At the ωB97M-V//ωB97X-D3(BJ) level, the ligand-exchange pathway from SiF₄ + SiH₂Cl₂ to SiHF₃ + SiHCl₂F in the gas phase (remark: not checked against measurements) shows an enthalpy barrier at 298 K with respect to the free reactants on the singlet potential energy surface of 167.7 kJ/mol.
At the ωB97M-V//ωB97X-D3(BJ) level, the ligand-exchange pathway from SiBr(CH₃)₃ + Al(CH₃)₃ to Si(CH₃)₄ + Al(CH₃)₂Br in the gas phase (remark: not checked against measurements) shows an enthalpy barrier at 298 K with respect to the free reactants on the singlet potential energy surface of 88.3 kJ/mol.
According to PBE0-D3(BJ)//ωB97X-D3(BJ), the ligand-exchange pathway from Si(CH₂CH₃)₃(CH₃) + Zn(C₂H₅)₂ to Si(CH₂CH₃)₄ + Zn(C₂H₅)(CH₃) in the gas phase (remark: not checked against measurements) has an enthalpy barrier at 298 K with respect to the free reactants on the singlet potential energy surface of 198.4 kJ/mol.
According to PBE0-D3(BJ)//ωB97X-D3(BJ), the gas-phase abstraction Ru(Me-amd)2(CO)2 + OH → Ru(CH3NC(CH2)NCH3)(Me-amd)(CO)2 + H2O (Me-amd: N,N'-dimethylacetamidinate) (remark: the same calculation in ωB97M-V missed its lab check on activation energies) has a ΔH‡(298 K) relative to separated reactants on the doublet surface of -18.2 kJ/mol.